Computed values

## TiHf$_{5}$NbC$_{7}$ (Cm), neutral vacant C site (site 5 of 7), 42-atom supercell
HSE06 results
density of states within about 0.4 eV of the Fermi level: 0.166 states/eV per atom

## CoAuSn$_{6}$ (R$\bar{3}$), Au-site Pd, 1 of 4 replaced
SOGGA11 results
density of states within about 0.4 eV of the Fermi level: 0.560 states/eV per atom

## 2H-NbS2 (P63/mmc)
r2SCAN+D3(BJ) results
density of states within about 0.4 eV of the Fermi level: 0.687 states/eV per atom

## MgZr$_{2}$Mo (P4/mmm), neutral vacant Mg site, 32-atom supercell
PBEsol results
density of states within about 0.4 eV of the Fermi level: 0.939 states/eV per atom

## Mg$_{4}$IrNiIn$_{2}$ (P$\bar{6}$m2)
HSE06 results
density of states within about 0.4 eV of the Fermi level: 0.411 states/eV per atom

## Au$_{5}$Cu$_{3}$ (Cmmm)
vdW-DF3-opt2 results
density of states within about 0.4 eV of the Fermi level: 0.289 states/eV per atom

## ordered Sn$_{0.125}$Si$_{0.875}$ (P2$_{1}$/m), Sn-site Ga, 1 of 8 replaced
mBEEF results
density of states within about 0.4 eV of the Fermi level: 0.107 states/eV per atom

## Sc$_{3}$SiC (Pm$\bar{3}$m), Si-site Ge, 1 of 7 replaced
GAM results
density of states within about 0.4 eV of the Fermi level: 0.421 states/eV per atom

## BaPt$_{4}$In$_{6}$ (P$\bar{6}$m2), neutral vacant In site (12-fold site), 33-atom supercell
r2SCAN results
density of states within about 0.4 eV of the Fermi level: 0.380 states/eV per atom

## UWC$_{2}$ (Pnma)
r2SCAN+SOC results
density of states within about 0.4 eV of the Fermi level: 0.911 states/eV per atom

## Ti$_{5}$InBi$_{2}$ (C2/c)
rMS-RPBEl results
density of states within about 0.4 eV of the Fermi level: 0.946 states/eV per atom

## CaRhAl$_{11}$ (P$\bar{1}$), neutral vacant Al site (next to 8 Al and 2 Rh), 26-atom supercell
PBEsol results
density of states within about 0.4 eV of the Fermi level: 0.374 states/eV per atom

## Ca2Cu4Zn3Al (P-4m2)
r2SCAN results
density of states within about 0.4 eV of the Fermi level: 0.416 states/eV per atom

## HfTa2Nb5N8 (P1), neutral N vacancy (site 7 of 8), 32-atom cell
r2SCAN results
density of states within about 0.4 eV of the Fermi level: 0.361 states/eV per atom

## Hf$_{3}$Zr$_{3}$IrSb$_{2}$ (P31m)
r2SCAN+rVV10 results
density of states within about 0.4 eV of the Fermi level: 0.673 states/eV per atom

## Ni$_{6}$Au$_{2}$Cu$_{2}$In$_{5}$ (P3m1), Ni-site Co (site 2 of 6), 1 of 18 replaced
r2SCAN results
density of states within about 0.4 eV of the Fermi level: 0.545 states/eV per atom
spin polarisation near the Fermi level: -4.39 %
net spin moment of the cell: 1.943 μB
largest spin moment on one atom: 1.838 μB

## Ba$_{4}$ZnIn$_{2}$ (I4/mmm)
optB88-vdW results
density of states within about 0.4 eV of the Fermi level: 0.922 states/eV per atom

## Tl$_{5}$In$_{3}$C$_{6}$ (Pm)
PBEsol results
density of states within about 0.4 eV of the Fermi level: 0.174 states/eV per atom

## CaAu$_{2}$Al (R$\bar{3}$m)
HSE06 results
density of states within about 0.4 eV of the Fermi level: 0.373 states/eV per atom

## La2Ir3RhGe4 (P-4m2)
optB88-vdW results
density of states within about 0.4 eV of the Fermi level: 0.557 states/eV per atom

## hexagonal tantalum disilicide, Si-site Li, 16.7% Li substitution
r2SCAN+SOC results
density of states within about 0.4 eV of the Fermi level: 0.455 states/eV per atom

## ordered Ba$_{0.875}$Ca$_{0.125}$ (Fm$\bar{3}$m), Ca-site Li, 1 of 4 replaced
r2SCAN results
density of states within about 0.4 eV of the Fermi level: 1.660 states/eV per atom

## Cu (Fm-3m), Co substituting for Cu, 12.5% Co
AM05 results
density of states within about 0.4 eV of the Fermi level: 0.767 states/eV per atom
spin polarisation near the Fermi level: -52.48 %
net spin moment of the cell: 0.976 μB
largest spin moment on one atom: 1.044 μB

## ScZrRuGa (P4mm), neutral O interstitial, 32-atom cell
r2SCAN+rVV10 results
density of states within about 0.4 eV of the Fermi level: 0.354 states/eV per atom